When the etch step *AlCl + *OH + HF(g) → *AlCl-F + H2O(g) (HF turning OH into H2O) on chlorinated α-Al2O3(0001), with 5.1 terminal Cl and 5.1 bridging OH per nm² (1.37 nm² cell) is calculated with r²SCAN+rVV10, the bond length d_Al–F in the product for the bond formed in the reaction is 1.81 angstrom.